DFT results

Ba2LaTaO6 (space group R-3), F substituting for O, 1 in 18 by DFT-r2SCAN → lattice constant a 6.132 Å, lattice constant c 14.96 Å, mean distance from the doped site to its nearest neighbour 2.275 Å, change in volume per atom 0.804 %